First-principles data

Crystal; System; Theory; κL,a [W/m-K]; Lattice thermal conductivity along the b axis [W/m-K]; Lattice thermal conductivity along [001] [W/m-K]
Ruddlesden-Popper Al2Sm2SrO7; temperature: 300 K; r²SCAN; 7.7; 7.7; 5.5